Computed values

| crystal | symmetry | method | result |
|---|---|---|---|
| Tl2CdBr2Cl2 | Ama2 | r²SCAN+rVV10 | formation energy -1.13 eV/atom |
| CdZn7Se8 | #216 | DFT-r2SCAN | bulk modulus 63 GPa |